CsZn4P2As [P4/mmm], neutral As vacancy, 32-atom cell | DFT (LDA) (remark: doubtful) | total magnetization of the cell 0.001 μ_B | maximum local spin moment 0.000 μ_B
R-niobium(V) oxide, (010) facet, 3.8 Å thick layer | DFT-HSE06 | ionization energy 7.74 eV; vs experiment: Nb2O5 (phase not stated): ionisation energy 7.79 eV